DFT results

Mg₂ZnS₂Se (Cmc2₁, no. 36)
functional: PBEsol
average volume per atom: 22.5 Å³ per atom